Simulation summary

amorphous InGaZnO4 generated with a cooling rate of 270 K/ps, O atom (bonded to 1 Ga and 3 Zn; 3.68 Å from the defect) at interstitial H (charge +1; as a hydroxyl; nearest metals Ga at 2.5 Å, Ga at 2.6 Å, Ga at 2.7 Å, In at 2.8 Å and Zn at 2.8 Å) by r2SCAN (remark: such values missed their lab check; a learned potential made the glass) → quadrupole coupling C_Q of ¹⁷O 2.49 MHz, field-gradient asymmetry η 0.51